DFT results

## rhombohedral MgInAsSe (R3m)
LAK results
theoretical min. direct gap: 1.407 eV

## tetragonal LiO₂Br (P4₂/ncm)
SevenNet-l3i5+D3(BJ) (machine-learned potential) results
G_VRH: 13.18 GPa
polycrystalline Young's modulus (Hill): 35.55 GPa
C11: 52.75 GPa
C12: 37.44 GPa
C13: 31.81 GPa
C33: 46.53 GPa